Computed values

Calculations on bis(ethylcyclopentadienyl)ruthenium(II) on the clean Pd(111) surface (molecular adsorbate, areal density 0.95 nm⁻²) with rev-vdW-DF2 (remark: the same calculation in r2SCAN+rVV10 missed its lab check; partly dissociated, with a bond stretched by over 18%) yield an E_slab+ads − E_slab − E_ads,free of -1.47 eV.